Calculated properties

Q: What does r2SCAN give for Mn3Pd5Sn2 (space group R-3m)?
A: The shear modulus μ is 31 GPa and the Young's modulus of elasticity is 86 GPa.

Task: estimate the r2SCAN result for LiInGe2O6 (space group C2/c).
Answer: shear modulus μ 45 GPa and Young's modulus of elasticity 117 GPa

Q: What does r2SCAN give for AgCu2SbTe4 (space group I-42m)?
A: The shear modulus μ is 18 GPa and the Young's modulus of elasticity is 48 GPa.

Task: estimate the r2SCAN result for SrTiN2 (space group P4/nmm).
Answer: shear modulus μ 56 GPa and Young's modulus of elasticity 148 GPa

Task: estimate the PBEsol result for CuSb (space group P63/mmc).
Answer: shear modulus μ 31 GPa and Young's modulus of elasticity 85 GPa

Task: estimate the r2SCAN result for Ga2GeO5 (space group Pnma).
Answer: shear modulus μ 64 GPa and Young's modulus of elasticity 167 GPa

Task: estimate the r2SCAN+rVV10 result for SrGa2Te2Se2 (space group Cccm).
Answer: shear modulus μ 19 GPa and Young's modulus of elasticity 47 GPa

Task: estimate the r2SCAN+rVV10 result for Sr3B2N4 (space group Pm-3m).
Answer: shear modulus μ 39 GPa and Young's modulus of elasticity 100 GPa

Q: What does r2SCAN give for HfTi2O6 (space group Pbcn)?
A: The shear modulus μ is 78 GPa and the Young's modulus of elasticity is 205 GPa.

Q: What does r2SCAN+rVV10 give for AgHg2BS4 (space group Pmn21)?
A: The shear modulus μ is 20 GPa and the Young's modulus of elasticity is 56 GPa.

Q: What does r2SCAN+U give for Mn16O3TeF24 (space group I222)?
A: The shear modulus μ is 21 GPa and the Young's modulus of elasticity is 57 GPa.

Task: estimate the r2SCAN+U result for CdNi7Ge12O32 (space group Cm).
Answer: shear modulus μ 72 GPa and Young's modulus of elasticity 188 GPa

Q: What does r2SCAN+rVV10 give for Y2NiGa (space group P21/m)?
A: The shear modulus μ is 27 GPa and the Young's modulus of elasticity is 72 GPa.

Q: What does r2SCAN+rVV10 give for Ge7MoTe16 (space group I-4)?
A: The shear modulus μ is 12 GPa and the Young's modulus of elasticity is 30 GPa.

Q: What does r2SCAN give for W3Mn3C (space group Fd-3m)?
A: The shear modulus μ is 143 GPa and the Young's modulus of elasticity is 349 GPa.

Q: What does r2SCAN give for Zr7SiO16 (space group P1)?
A: The shear modulus μ is 62 GPa and the Young's modulus of elasticity is 163 GPa.

Q: What does r2SCAN give for K2Ag4Se3 (space group C2/m)?
A: The shear modulus μ is 13 GPa and the Young's modulus of elasticity is 34 GPa.

Q: What does r2SCAN give for U2O5 (diuranium pentoxide) (space group Pbam)?
A: The shear modulus μ is 63 GPa and the Young's modulus of elasticity is 168 GPa.

Q: What does r2SCAN+rVV10 give for Sr10Bi4O3 (space group I4/mmm)?
A: The shear modulus μ is 22 GPa and the Young's modulus of elasticity is 55 GPa.

Q: What does r2SCAN give for Na2Pt3In (space group R-3m)?
A: The shear modulus μ is 47 GPa and the Young's modulus of elasticity is 124 GPa.

Task: estimate the r2SCAN+rVV10 result for GeS2 (space group P42/nmc).
Answer: shear modulus μ 19 GPa and Young's modulus of elasticity 49 GPa
In the lab, GeS2 (amorphous) shows a shear modulus of 6.06 GPa (glass, listed for glass transition range) and a Young's modulus of 20 GPa.

Task: estimate the r2SCAN result for CuGa3As2Te2 (space group P-4m2).
Answer: shear modulus μ 36 GPa and Young's modulus of elasticity 90 GPa

Q: What does r2SCAN give for Ti4V3Mn5 (space group Amm2)?
A: The shear modulus μ is 73 GPa and the Young's modulus of elasticity is 179 GPa.

Q: What does r2SCAN+U give for NiSnO3 (nickel stannate) (space group R-3)?
A: The shear modulus μ is 83 GPa and the Young's modulus of elasticity is 216 GPa.

Q: What does r2SCAN give for AlHf4N3 (space group P63/mmc)?
A: The shear modulus μ is 134 GPa and the Young's modulus of elasticity is 330 GPa.

Task: estimate the r2SCAN+rVV10 result for Ti3B3N (space group Cmcm).
Answer: shear modulus μ 196 GPa and Young's modulus of elasticity 467 GPa

Q: What does r2SCAN+rVV10 give for La4RhTe3 (space group P2/c)?
A: The shear modulus μ is 24 GPa and the Young's modulus of elasticity is 61 GPa.

Q: What does r2SCAN give for SrPd2Ga5 (space group Immm)?
A: The shear modulus μ is 37 GPa and the Young's modulus of elasticity is 97 GPa.

Task: estimate the r2SCAN+rVV10 result for BaCu3O4 (space group Cmmm).
Answer: shear modulus μ 41 GPa and Young's modulus of elasticity 107 GPa

Q: What does r2SCAN give for Y5Ir2 (space group C2/c)?
A: The shear modulus μ is 24 GPa and the Young's modulus of elasticity is 64 GPa.

Task: estimate the r2SCAN+rVV10 result for BiNiSe (space group P213).
Answer: shear modulus μ 49 GPa and Young's modulus of elasticity 125 GPa

Task: estimate the r2SCAN+rVV10 result for Al8BiAs7 (space group F-43m).
Answer: shear modulus μ 41 GPa and Young's modulus of elasticity 104 GPa